{"compound": "ordered MoS0.75Te1.25", "space_group": "P3m1", "system": "substitutional Sb on the Te site (site 1 of 5), substituted fraction x = 1/15", "method": "DFT (LDA)", "remark": "doubtful", "net spin magnetic moment per cell [μ_B]": 0.000, "largest local spin magnetic moment μ_spin [μ_B]": 0.000}
{"compound": "zinc-blende ScN", "space_group": "F-43m", "system": "substitutional Mg on the Sc site, dopant: Mg, 12.5%", "method": "DFT (LDA)", "net spin magnetic moment per cell [μ_B]": 0.990, "largest local spin magnetic moment μ_spin [μ_B]": 0.116}
{"compound": "M'-YTaO4", "system": "neutral H interstitial, 24 atoms per supercell", "method": "DFT-PBE", "net spin magnetic moment per cell [μ_B]": 1}
{"compound": "PbMnI4", "space_group": "R-3m", "system": "substitutional Cl on the I site (next to 3 Mn), substituted fraction x = 1/16", "method": "DFT (LDA)", "net spin magnetic moment per cell [μ_B]": 20, "largest local spin magnetic moment μ_spin [μ_B]": 4.783}
{"compound": "2H-MoS2", "system": "neutral Mo vacancy, 24 atoms per supercell", "method": "rev-vdW-DF2", "remark": "doubtful: the moment doesn't fit the electron count, so bands are partly filled on this k-mesh", "net spin magnetic moment per cell [μ_B]": 1.87, "largest local spin magnetic moment μ_spin [μ_B]": 0.237}
{"compound": "ScInAl2O6", "space_group": "R3", "system": "substitutional Hf on the Sc site, substituted fraction x = 1/4", "method": "DFT-r2SCAN", "remark": "doubtful", "net spin magnetic moment per cell [μ_B]": 0.407, "largest local spin magnetic moment μ_spin [μ_B]": 0.014}
{"compound": "TiV2MoO10", "space_group": "P4", "system": "substitutional Cl on the O site (next to 1 Ti), substituted fraction x = 1/20", "method": "DFT-PBE", "remark": "doubtful", "net spin magnetic moment per cell [μ_B]": 0.099, "largest local spin magnetic moment μ_spin [μ_B]": 0.020}
{"compound": "Cd3Zn3S5Se", "space_group": "P3m1", "system": "neutral Cd vacancy (site 1 of 3), 36 atoms per supercell", "method": "DFT (LDA)", "net spin magnetic moment per cell [μ_B]": 0.001, "largest local spin magnetic moment μ_spin [μ_B]": 0.001}
{"compound": "YNbO4", "space_group": "P2/c", "system": "Zr substituting for Y, 1 in 4", "method": "DFT-PBEsol", "net spin magnetic moment per cell [μ_B]": 1}
{"compound": "ordered Sn0.3Si0.7", "space_group": "Cm", "system": "neutral Sn vacancy (site 1 of 3), 30 atoms per supercell", "method": "DFT-PBEsol", "remark": "doubtful", "net spin magnetic moment per cell [μ_B]": 0.115, "largest local spin magnetic moment μ_spin [μ_B]": 0.023}
{"compound": "Ti3NiO6", "space_group": "R3", "system": "substitutional N on the O site (site 1 of 2), dopant: N, 16.7%", "method": "DFT-PBEsol", "net spin magnetic moment per cell [μ_B]": 1, "largest local spin magnetic moment μ_spin [μ_B]": 0.964}
{"compound": "rutile-type SiO2", "system": "neutral Si vacancy, 48 atoms per supercell", "method": "PBE+D3", "remark": "doubtful: the moment doesn't fit the electron count, so bands are partly filled on this k-mesh", "net spin magnetic moment per cell [μ_B]": 3.323, "largest local spin magnetic moment μ_spin [μ_B]": 0.458}
{"compound": "Cd5ZnS5Se", "space_group": "P3m1", "system": "substitutional In on the Cd site (site 2 of 5), substituted fraction x = 1/20", "method": "DFT-PBE", "remark": "doubtful: the moment doesn't fit the electron count, so bands are partly filled on this k-mesh", "net spin magnetic moment per cell [μ_B]": 0.770, "largest local spin magnetic moment μ_spin [μ_B]": 0.080}
{"compound": "Mg2TiGeO6", "space_group": "R3", "system": "neutral Cu interstitial, 40 atoms per supercell", "method": "mBJ", "net spin magnetic moment per cell [μ_B]": 1, "largest local spin magnetic moment μ_spin [μ_B]": 0.612}
{"compound": "jadeite (NaAlSi2O6)", "space_group": "C2/c", "system": "neutral Si vacancy, 40-atom cell", "method": "RPBE", "net spin magnetic moment per cell [μ_B]": 3.998, "largest local spin magnetic moment μ_spin [μ_B]": 0.966}
{"compound": "NaO", "space_group": "P31m", "system": "substitutional P on the O site (site 1 of 2), substituted fraction x = 1/18", "method": "DFT (LDA)", "net spin magnetic moment per cell [μ_B]": 1, "largest local spin magnetic moment μ_spin [μ_B]": 0.225}
{"compound": "ilmenite CdSnO3", "space_group": "R-3", "system": "neutral Sn vacancy, 30 atoms per supercell", "method": "DFT (LDA)", "net spin magnetic moment per cell [μ_B]": 4, "largest local spin magnetic moment μ_spin [μ_B]": 0.470}
{"compound": "VPBr", "space_group": "P63mc", "system": "Cl substituting for Br, 1 in 8", "method": "r2SCAN+rVV10", "net spin magnetic moment per cell [μ_B]": 5.444, "largest local spin magnetic moment μ_spin [μ_B]": 0.605}
{"compound": "ordered Sc0.5Al0.5N", "space_group": "R3m", "system": "neutral Al self-interstitial, 28 atoms per supercell", "method": "DFT-PBE", "remark": "doubtful: the cell isn't fully relaxed", "net spin magnetic moment per cell [μ_B]": 0.785, "largest local spin magnetic moment μ_spin [μ_B]": 0.187}
{"compound": "Ca6SnGeO2", "space_group": "Fm-3m", "system": "Sb substituting for Ge, 1 in 4", "method": "DFT-PBE", "remark": "doubtful", "net spin magnetic moment per cell [μ_B]": 0.237, "largest local spin magnetic moment μ_spin [μ_B]": 0.019}
{"compound": "ordered SnSe1.75S0.25", "space_group": "P3m1", "system": "substitutional Sb on the Se site (site 3 of 3), substituted fraction x = 1/21", "method": "r2SCAN+rVV10", "net spin magnetic moment per cell [μ_B]": 1, "largest local spin magnetic moment μ_spin [μ_B]": 0.202}
{"compound": "MgPbO2", "space_group": "P4mm", "system": "neutral O vacancy, 32 atoms per supercell", "method": "DFT (LDA)", "net spin magnetic moment per cell [μ_B]": 0.073, "largest local spin magnetic moment μ_spin [μ_B]": 0.005}
{"compound": "Cs2ZrI6", "space_group": "Fm-3m", "system": "substitutional Ba on the Cs site, dopant: Ba, 25%", "method": "DFT (LDA)", "net spin magnetic moment per cell [μ_B]": 1, "largest local spin magnetic moment μ_spin [μ_B]": 0.299}
{"compound": "Hf2TiSe6", "space_group": "P-3m1", "system": "substitutional vanadium on the Ti site, substituted fraction x = 1/4", "method": "PBE+D3(BJ)", "remark": "doubtful", "net spin magnetic moment per cell [μ_B]": 1.353, "largest local spin magnetic moment μ_spin [μ_B]": 1.238}